* BaMg2Ag2 (space group I4/mmm): r²SCAN real part of the dielectric function at 633 nm -13, Im(ε) at 633 nm 10
* Ag3Au2Ga (space group Pmm2): r²SCAN real part of the dielectric function at 633 nm -15, Im(ε) at 633 nm 11
* SrCa2Pd2Pt7 (space group R-3m): r²SCAN real part of the dielectric function at 633 nm -9.7, Im(ε) at 633 nm 25
* BiPdTe (space group P213): r²SCAN+rVV10 real part of the dielectric function at 633 nm 1.4, Im(ε) at 633 nm 22
* Tb2PtAl6Si4 (space group R-3m): r²SCAN real part of the dielectric function at 633 nm 7.1, Im(ε) at 633 nm 25
* V5MoSb2 (space group P-4m2): r²SCAN real part of the dielectric function at 633 nm -0.90, Im(ε) at 633 nm 37
* Nb3W3Mo2 (space group Immm): r²SCAN real part of the dielectric function at 633 nm -3.8, Im(ε) at 633 nm 23
* VMo3Cr4 (space group Pmmm): r²SCAN real part of the dielectric function at 633 nm 8.5, Im(ε) at 633 nm 37
* PaRuGa2 (space group P21/m): r²SCAN real part of the dielectric function at 633 nm 12, Im(ε) at 633 nm 27
* CeOs2Si2 (space group I4/mmm): r²SCAN real part of the dielectric function at 633 nm 2.0, Im(ε) at 633 nm 15
* CuSeS (space group P213): r²SCAN real part of the dielectric function at 633 nm 3.2, Im(ε) at 633 nm 1.6
* TiMnCoGa (space group Pmmm): r²SCAN real part of the dielectric function at 633 nm 3.8, Im(ε) at 633 nm 25
* HP-LaPdSn: r²SCAN real part of the dielectric function at 633 nm 1.2, Im(ε) at 633 nm 22
* Sc3Cu4Ga2 (space group P-3m1): r²SCAN real part of the dielectric function at 633 nm -3.0, Im(ε) at 633 nm 16
* HfMnRu2 (space group Fm-3m): r²SCAN real part of the dielectric function at 633 nm 3.5, Im(ε) at 633 nm 19
* Zr3Mn2Pd (space group P4/mmm): r²SCAN real part of the dielectric function at 633 nm -2.9, Im(ε) at 633 nm 17